Computed values

compound & symmetry & case & method & remark & result \\
\hline
C36 Laves phase Co$_{2}$Ti & - & uniaxial strain ε = -1% along [0001] & MEAM (force field) & - & energy relative to the unstrained cell 0.931 meV/atom; uniaxial stress, positive in tension -2.456 GPa \\
CO$_{6}$Si$_{2}$ & C2, No. 5 & uniaxial strain ε = +2% along [010] & SevenNet-l3i5 (machine-learned potential) & - & energy relative to the unstrained cell 1.648 meV/atom; uniaxial stress, positive in tension 2.485 GPa \\
NaS$_{2}$Yb & R-3m, No. 166 & uniaxial strain ε = +2% along [0001] & SevenNet-0+D3(BJ) (machine-learned potential) & - & energy relative to the unstrained cell 0.164 meV/atom; uniaxial stress, positive in tension 0.121 GPa \\
NaLaHf2O6 & I-42m & +1% biaxial strain in the (110) plane & DFT (r2SCAN) & doubtful & energy relative to the unstrained cell 2.958 meV/atom \\